First-principles data

Within r²SCAN+rVV10, a top Zn atom (originally bonded to 4 F and 1 O) carrying 1 NH2 (the surface has 1 F fewer) on fluorinated wurtzite ZnO(10$\bar{1}$0) with 11.9 F/nm² (1.34 nm² cell) (remark: the surface is metastable, as it has a lower form) is found to have a Bader charge of the Zn atom of 1.35 e, a total Bader charge of the ligands of -0.45 e, an outward displacement of the Zn atom of 0.08 Å, a length of the Zn atom's shortest bond to the surface of 1.97 Å and a number of the Zn atom's remaining bonds to the surface of 3.